First-principles data

crystal, space group, case, functional, remark, result, experiment
gallium(III) arsenide, -, -, r²SCAN, -, Hill-averaged shear modulus G_H 47.03 GPa; VRH-averaged elastic modulus E 116.5 GPa; c11 118.4 GPa; c12 52.12 GPa; c44 59.46 GPa, "shear modulus = 48.8 GPa (zincblende, isotropic polycrystal average), Young's modulus = 120 GPa (zincblende), C11 = 118.77 GPa (zincblende, single crystal, 298 K, adiabatic), C12 = 53.8 GPa (zinc blende, 300 K), C44 = 59.9 GPa (zincblende, single crystal, 77 K)"
Ta2NbCrN4, P3m1, +1.2% biaxial strain in the (0001) plane, PBE, doubtful, lattice parameter a 3.233 Å; lattice parameter c 11.15 Å; ρ_calc 9.266 g/cm^3; mean nearest-neighbour distance 1.960 Å; distance from nitrogen to the closest atom in its first coordination shell 1.867 Å; longest N–neighbour distance in the first coordination sphere 2.161 Å, -
orthorhombic Ga3NPAs, Imm2, -, WC, doubtful: it includes the strain energy of another functional's geometry, enthalpy of formation -0.2 eV per atom, -
trigonal CdHgTe2, P3m1, under an applied pressure of 4 GPa, MACE-MPA-0+D3(BJ) (machine-learned potential), -, lowest q = 0 optical phonon frequency ν_opt (minus sign if imaginary) 11.00 1/cm, -
monoclinic HfZr2O6, C2, "ε_[001] = -2%, uniaxial", PW91, doubtful, directionally averaged hole effective mass (harmonic mean) 2.167 m_0, -
rhombohedral Ni2P2S3Se3, R3, -, HSE06, -, theoretical smallest valence-to-conduction band gap at the same k-point 2.614 eV; largest on-site spin moment 1.469 Bohr magnetons, -
Nb2CN, Fd-3m, -, PBE, -, enthalpy of formation -0.8 eV per atom, -
orthorhombic RhCu3, Cmme, -, vdW-DF, -, enthalpy of formation 0.1 eV per atom, -